Computed values

HgZn6Te7 (P1), As substituting for Te (site 1 of 7), 1 in 14 / HSE (remark: doubtful: it includes the strain energy of another functional's geometry) / substitution energy 1.33 eV
Nb3V2C2N3 (P3m1), Nb-site Mo (site 1 of 3), 1 out of 12 / r2SCAN+SOC / substitution energy 0.25 eV